According to r2SCAN+D3(BJ), W3TaSe8 [Pmm2] ((010) in-plane biaxial strain of -1.6%) has an atomic volume of 20 Å³/atom. According to HSE06, Ba2CoZnO2S2 [P3m1] has an atomic volume of 21 Å³/atom.